Computed values

Task: estimate the r²SCAN with semicore states result for an O atom (bonded to 1 Ga and 2 Zn at 1.79 to 1.96 Å) (the lower in coupling of 2 such) in amorphous GaZnO_x (Ga/Zn = 1/2) (sample 6, generated by quenching, no defect introduced) (remark: such values missed their lab check; a learned potential made the glass).
Answer: C_Q(¹⁷O) 4.87 MHz

Task: estimate the binary-encounter-Bethe (BEB) theory on G0W0 levels//ωB97X-D3(BJ) result for gaseous LaCl3(thf) (name: trichloro(tetrahydrofuran)lanthanum) (remark: not checked against measurements).
Answer: total electron-impact ionization cross section at 12 eV 0.947 Å², total electron-impact ionization cross section at 15 eV 4.69 Å², total electron-impact ionization cross section at 20 eV 10.8 Å², total electron-impact ionization cross section at 30 eV 19.5 Å², total electron-impact ionization cross section at 50 eV 26.6 Å² and total electron-impact ionization cross section at 70 eV 27.9 Å²

Q: What does RPBE//r²SCAN+rVV10 give for the ligand transfer Cl* + SiI(CH3)3 → I* + SiCl(CH3)3, which hands I to a top Mg atom (originally bonded to 5 Cl) on MgCl2 (10-14) (A = 1.56 nm² per surface cell) (remark: not checked against measurements)?
A: The E_ads before reaction (negative = bound) is 0.12 eV, the reaction energy at infinite separation of both reactants and products is 0.13 eV and the reaction energy from the separated reactants to the adsorbed products, before desorption is 0.86 eV.

Task: estimate the HSE06 ΔSCF on r²SCAN+rVV10 geometries result for a surface Si atom (bonded to 3 C, and to S of the adsorbate; 0.1 Å above the adsorbate-free surface's top heavy atom) beside reacted H2S (split into SH (on Si) and H (on C)) on bare 4H-SiC(11-20) (coverage 0.93 per nm²) (remark: its lab check passed, but had no case like this; other products may be lower).
Answer: Si 2p3/2 binding energy (referenced to the vacuum level of the adsorbate-free surface, calibrated to one measured line) 105.53 eV and XPS chemical shift of Si 2p3/2 from the substrate component -0.03 eV

Q: What does rev-vdW-DF2 give for the surface reaction Si2H6(ads) → 2 SiH3(ads) on Si-terminated tetragonal WSi2(112) with 12.9 O per nm² coadsorbed (lateral cell area: 1.24 nm²) (remark: this method missed its lab check on clean surfaces' barriers; the surface itself rearranges; may include a further rebuilding of the surface; only an estimate, as no saddle converged)?
A: The activation barrier relative to the adsorbed reactant is 3.05 eV, the E_a,rev (from separately adsorbed products) is 2.97 eV and the E_a,app (from the gas-phase reactant) is 2.44 eV.

Task: estimate the HSE result for interstitial Rh in alpha-Al2O3 (R-3c) (charge 0, spin 1/2, about C1 symmetry, nucleus: O with 3 Al at 1.82 to 1.93 Å and 1 Rh at 2.03 Å, 2.03 Å from the atom with the most spin).
Answer: isotropic ¹⁷O hyperfine constant A_iso -31.0 MHz, anisotropic ¹⁷O hyperfine coupling constant b (A∥ = a + 2b) -9.82 MHz, nuclear quadrupole coupling constant of ¹⁷O -2.75 MHz, quadrupole asymmetry parameter 0.36, N↑ − N↓ in the atom's Voronoi cell 0.050 electrons and atomic s spin population ρ_s (PAW sphere) 0.004 electrons

Q: What does rev-vdW-DF2 give for the reaction TaBr* → Ta* + Br* on Si-terminated TaSi2(10-12) precovered with 3.9 Cl per nm² (1.53 nm² cell) (remark: this method puts whole depositions too far uphill; the layer rearranges into a higher form than its reference, and a lower one may exist; an adsorbed state may be short-lived)?
A: The Δ_rE for separately adsorbed species is 1.31 eV.

Q: What does LC-ωPBE-D3(BJ)/SMD//B3LYP-D4 give for the Si–C cleavage reaction Si(OSiH3)(OH)2–CH3 + F⁻ + NH4⁺ in water (cluster model of low-k OSG) (associative reaction path, 1 M etchant as a preformed complex, 3 added explicit waters) (remark: this method missed its lab check; the change with temperature is unreliable)?
A: The log10 k (Eyring, per bond, k in s⁻¹, 80 °C, 1 M preassociated etchant) is -14.9.

Task: estimate the r²SCAN ΔSCF result for a Ga atom (with a share of the trapped electrons; neighbours O at 1.95, 1.97 and 2.00 Å; H at 1.77 Å; nearest metal Ga at 2.52 Å; 1.34 Å from the defect) at an O vacancy holding one H (charge -1; as H on metal; the missing O was bonded to 1 In and 2 Ga; nearest metals Ga at 1.3 Å, Ga at 2.0 Å, In at 2.2 Å, Ga at 3.5 Å and Ga at 3.6 Å) in amorphous InGaO_x (In/Ga = 1/5) (remark: not checked against measurements; a learned potential made the glass; metals trap two of the electrons, and in HSE06 such forms are almost never as stable as charge +1; without the cell's charged background, about 0.2 eV higher per unit of positive charge).
Answer: Ga 2p core-level shift (CLS) from the mean Ga binding energy in the pristine film -0.75 eV

Task: estimate the r²SCAN result for calcium diffusion via vacancies in Ta2C (P-3m1) (occupying the Ta lattice site, associated with a missing Ta atom) (remark: not checked against measurements).
Answer: solute–vacancy binding energy (positive = attractive) 1.45 eV

Task: estimate the HISS result for a defect pair of gallium on the zinc site and an oxygen interstitial (Ga(Zn)–O(i)) in InGaZnO4 (P2/m) (ordered cation arrangement, net magnetization 1 μB (q = 0), 0 μB (q = -1)) (remark: one charge is never the lowest (negative U)).
Answer: mass-weighted displacement ΔQ between charge states 0 and -1 4.14 amu^½ Å and maximum atomic displacement between charge states 0 and -1 0.30 angstrom

Task: estimate the RPBE//rev-vdW-DF2 result for adsorbed H on CH3-precovered (7.6 nm⁻²) Ni-terminated δ-Ni2Si(100) (cell axes ordered b < a < c) (lateral cell area: 1.05 nm²) (remark: the same calculation in rev-vdW-DF2 missed its lab check on clean surfaces; the search may have missed a lower arrangement of the layer).
Answer: formation energy referenced to gas-phase H2 0.12 eV and change in adsorption energy relative to the clean surface (positive = weaker binding) 0.30 eV